Simulation summary

Crystal & Symmetry & Functional & Remark & Lowest ω$_{opt}$(Γ) (< 0 if imaginary) [cm^-1] \\
\hline
orthorhombic Fe$_{6}$Mn$_{5}$Ni & Immm, #71 & DFT-PBEsol & doubtful & 153.3 \\